Computed values

According to GGA-PBE, BIn₂PSb₂ (#156) has a density of states within about 0.2 eV of the Fermi level of 0.145 states/eV per atom, a shear modulus (Hill average) of 24.41 GPa, a Young's modulus (Hill average) of 63.51 GPa, an elastic constant C11 of 78.28 GPa, an elastic constant C12 of 36.89 GPa and an elastic constant C13 of 34.73 GPa. According to WC, AgZr₂ (#139) (1.5 GPa) has a density of states within about 0.2 eV of the Fermi level of 0.665 states/eV per atom and a mean Fermi velocity of 4.112 10⁵ m/s. According to GGA-PBEsol, CaZn2Si2 (Imm2) has a density of states within about 0.2 eV of the Fermi level of 0.236 states/eV per atom. At the r²SCAN level, Pt6TiSi2 (P-6) (-1% biaxial strain in the (0001) plane) shows a density of states within about 0.2 eV of the Fermi level of 0.203 states/eV per atom, an energy relative to the unstrained cell of 1.881 meV/atom and a mean in-plane stress, positive in tension of -2.131 GPa. At the r²SCAN level, C₂Cd₂Co₃Ni₃ (#47) shows a density of states within about 0.2 eV of the Fermi level of 0.628 states/eV per atom. According to GGA-PBE, HfO₆SrTi₂ (#155) has a density of states within about 0.2 eV of the Fermi level of 0.391 states/eV per atom, a spin polarisation near the Fermi level of 53.40 % and a largest spin moment on one atom of 0.488 μB. According to GGA-PBE, Ge₄NiPdPt₂ (#6) has a density of states within about 0.2 eV of the Fermi level of 0.305 states/eV per atom. According to GGA-PBE, InN₂Y (#123) (remark: doubtful) has a density of states within about 0.2 eV of the Fermi level of 0.031 states/eV per atom. At the WC level, B2 AlIr (#221) (remark: doubtful) shows a density of states within about 0.2 eV of the Fermi level of 0.238 states/eV per atom. At the r²SCAN level, MnS (P63mc) (at 2 GPa) (remark: doubtful) shows a density of states within about 0.2 eV of the Fermi level of 0.693 states/eV per atom and a mean Fermi velocity of 2.744 10⁵ m/s. At the GGA-PBEsol level, Mo₂N₄TaW (#156) shows a density of states within about 0.2 eV of the Fermi level of 0.706 states/eV per atom. According to GGA-PBE, C₄NbTa₂W (#187) (-1% (0001) biaxial strain) has a density of states within about 0.2 eV of the Fermi level of 0.646 states/eV per atom. According to LAK, O₂Ta (#225) (6 GPa) has a density of states within about 0.2 eV of the Fermi level of 1.457 states/eV per atom and a mean Fermi velocity of 1.710 10⁵ m/s. At the revPBE level, AlB2-type CaSi₂ shows a density of states within about 0.2 eV of the Fermi level of 0.539 states/eV per atom, a mean Fermi velocity of 6.781 10⁵ m/s and an energy relative to the R-3m structure of 87.95 meV/atom. At the GGA-PBEsol level, MgZrBi2 (R-3m) (+1% uniaxial strain along [0001]) shows a density of states within about 0.2 eV of the Fermi level of 0.461 states/eV per atom, a mean Fermi velocity of 4.819 10⁵ m/s, an energy relative to the unstrained cell of 0.495 meV/atom and a uniaxial stress, positive in tension of 0.408 GPa. At the SCAN level, CNb₂Si (#59) (12 GPa) shows a density of states within about 0.2 eV of the Fermi level of 0.532 states/eV per atom. According to LDA, calcite-type BO₃V has a density of states within about 0.2 eV of the Fermi level of 0.447 states/eV per atom, a spin polarisation near the Fermi level of 100 % and a largest spin moment on one atom of 1.876 μB. At the LDA level, I₂MoP₂W (#187) (3 GPa) shows a density of states within about 0.2 eV of the Fermi level of 0.609 states/eV per atom. At the r²SCAN level, Sr2HfNbO6 (I4/m) (-0.75% biaxial strain in the (100) plane) shows a density of states within about 0.2 eV of the Fermi level of 0.251 states/eV per atom, an energy relative to the unstrained cell of 1.700 meV/atom and a mean in-plane stress, positive in tension of -2.583 GPa. According to r²SCAN, phi-AgIn2 (I4/mcm) has a density of states within about 0.2 eV of the Fermi level of 0.402 states/eV per atom. At the r2SCAN+rVV10 level, Eu₃GaO (#221) ([111] axis strained uniaxially by +3%) (remark: doubtful) shows a density of states within about 0.2 eV of the Fermi level of 1.608 states/eV per atom and a spin polarisation near the Fermi level of 47.98 %. According to GGA-PBEsol, Al₄Co₂Ti (#8) ([001] axis strained uniaxially by -2.25%) has a density of states within about 0.2 eV of the Fermi level of 0.703 states/eV per atom, an energy relative to the unstrained cell of 2.644 meV/atom and a uniaxial stress, positive in tension of -2.240 GPa. According to GGA-PBE, CSiSnTa (#25) has a density of states within about 0.2 eV of the Fermi level of 0.618 states/eV per atom. According to PBE+U, SrCaFe2O4 (I4/mmm) has a density of states within about 0.2 eV of the Fermi level of 0.051 states/eV per atom, a spin polarisation near the Fermi level of 53.96 % and a largest spin moment on one atom of 3.779 μB.